Formula; Space group; Case; Functional; Isotropic ¹⁴N hyperfine coupling a [MHz]; Axial ¹⁴N hyperfine coupling b (A∥ = a + 2b) [MHz]; Quadrupole coupling eQVzz/h of ¹⁴N [MHz]; Field-gradient asymmetry η; Net spin on the atom (in its Voronoi cell) [electrons]; Net s spin on the atom (in its PAW sphere) [electrons]
wurtzite AlN; P6_3mc; Hf dopant on an Al site complexed with a Li dopant on an Al site (Hf(Al)–Li(Al)), charge 0, spin 1/2, about C1 symmetry, nucleus: N with 4 Al at 1.88 to 1.90 Å, 2.89 Å from the atom with the most spin; HSE06; 3.64; 2.75; 0.13; 0.63; 0.047; 0.002